First-principles data

DFT-r2SCAN predicts that tetragonal intermetallic Sc5Ga2Al (space group I4/mcm, No. 140) has a (ρλ)_max (worst transport axis) of 36.4 ×10⁻¹⁶ Ω m² and a transport spin polarization P_t of 12 %. DFT-r2SCAN predicts that MgZr2Ir3 (space group P4/mmm) has a (ρλ)_max (worst transport axis) of 21.5 ×10⁻¹⁶ Ω m². DFT-r2SCAN predicts that hexagonal Nb4InSiC2 (space group P-6m2, No. 187) has a (ρλ)_max (worst transport axis) of 43.3 ×10⁻¹⁶ Ω m². DFT-r2SCAN predicts that tetragonal intermetallic MgCoZn2 (space group I4/mmm, No. 139) has a (ρλ)_max (worst transport axis) of 25.7 ×10⁻¹⁶ Ω m² and a transport spin polarization P_t of 92 %.